First-principles data

Formula  System  Theory  Remark  Result
α-cristobalite SiO2(101) slab with 4.9 Si-H terminations per nm² of surface  reaction Si-H* + Ru(tmm)(CO)3 → Si-Ru(CO)3(tmm·H)* (Ru(tmm)(CO)3 = tricarbonyl(trimethylenemethane)ruthenium), 1.63 nm² supercell  r²SCAN+rVV10  this method missed its lab check on barriers  activation energy from the adsorbed state 2.61 eV; ΔETS (vs. separated reactants) 2.18 eV
amorphous HfO2 with an areal OH density of 6.7 groups/nm²  reaction O-H* + Ti(OiPr)4 → O-Ti(OiPr)3* + iPrOH (first ligand exchange), 1.19 nm² surface cell  RPBE//r²SCAN+rVV10  r2SCAN+rVV10 missed its lab check on barriers; crowded by its periodic images; one patch of a glass that a learned potential made  activation barrier relative to the adsorbed state 0.24 eV; relative energy of the transition state (zero = separated reactants) 0.98 eV; backward barrier from the adsorbed products 0.27 eV
amorphous Al2O3 with 7.2 F per nm²  reaction F* + MoOCl4 → MoOFCl4* (bound by one of its O in the place of that F), 1.11 nm² cell  r²SCAN+rVV10  this method missed its lab check on barriers; includes a rearrangement of the surface; one patch of a glass that a learned potential made; the slab has a lower form  activation energy from the adsorbed state 1.07 eV
Si(110), with one H on each top Si atom  reaction Si-H* + BCl3 → Si-Cl* + BHCl2, 1.25 nm² cell  r²SCAN+rVV10  this method missed its lab check on barriers  activation energy from the adsorbed state 1.01 eV; ΔETS (vs. separated reactants) 0.74 eV
H-covered GaN(000-1)  reaction Mg(C5H5)2(g) + H* → MgC5H5* + C5H6(g) (exchange with a surface group; the molecule's C atom bonds to the surface group's H atom, and the rest of the molecule stays on the surface) at a surface N atom, H on three top atoms in four, 1.05 nm² cell  HSE06-D3(BJ)//r²SCAN+rVV10  not checked against measurements; a lower path may exist  activation barrier from an intermediate 1.58 eV; relative energy of the transition state (zero = separated reactants) 0.23 eV; reverse activation energy from an intermediate 0.72 eV
bare wurtzite ZnO(10-10)  ligand transfer O* + Hacnac → O-H* + acnac* (acnac = 4-iminopent-2-en-2-olate), which hands acnac to a top Zn atom (originally bonded to 3 O), 1.34 nm² cell  ωB97M-V//r²SCAN+rVV10  not checked against measurements  activation barrier relative to the adsorbed state 0.23 eV; apparent activation barrier relative to the separated reactants -1.59 eV; reverse barrier 0.13 eV
otherwise Cl-covered Si(001)-2×1  reaction CH3* + H* → CH4(g) (recombinative desorption) at the two atoms of one dimer (Ge-CH3 and Ge-H), 2.36 nm² cell  r²SCAN+rVV10  this method missed its lab check on barriers  activation energy Ea 2.40 eV; backward activation energy from the adsorbed product complex 1.35 eV
Ru(0001) + 4.0 Cl nm⁻² (terrace)  etch step *RuCl3 + *Cl → RuCl4(g) (the Ru is an adatom, and takes Cl from the terrace), 1.01 nm² surface cell  r²SCAN+rVV10  not checked against measurements; a lower path may exist; the saddle may be that of another motion  activation energy barrier 0.12 eV; backward barrier from the adsorbed product state 0.39 eV